rVV10 gives an In substitutional on vanadium (In_V) (6-fold site) in V3B2 in P4/mbm (sublattice concentration 1/18) a density of states within about 0.4 eV of the Fermi level of 0.460 states/eV per atom.

HSE06 gives Ti3MoCu2 in P4/mmm a density of states within about 0.4 eV of the Fermi level of 0.809 states/eV per atom, an elastic constant C11 of 216.8 GPa, an elastic constant C12 of 110.9 GPa, an elastic constant C13 of 110.8 GPa, an elastic constant C33 of 167.9 GPa and an elastic constant C44 of -33.37 GPa.

HSE06 gives Pd2Cu7Al2Sn in Imm2 a density of states within about 0.4 eV of the Fermi level of 0.259 states/eV per atom.

r2SCAN gives Ti2MoCr3 in P4/mmm (remark: doubtful: a missing or small moment may come from starting with too little spin, or none) a density of states within about 0.4 eV of the Fermi level of 1.310 states/eV per atom.